Ba₃IrC₃N₃ (R-3c) was studied in HSE06, where its calculated band gap Eg equals 0.12 eV.